[harmonic transition-state theory on optB88-vdW//rev-vdW-DF2] TiNCl* dissociation to TiN* + Cl* on TiN(100) (N/Ti termination) (remark: the same calculation in rev-vdW-DF2 missed its lab check on barriers): 200 °C forward rate constant, log10(k/s⁻¹) = -0.1, 300 °C forward rate constant, log10(k/s⁻¹) = 2.1, 400 °C forward rate constant, log10(k/s⁻¹) = 3.6, log10 of the backward rate constant in site⁻¹ s⁻¹ at 300 °C and unit coverages = 11.2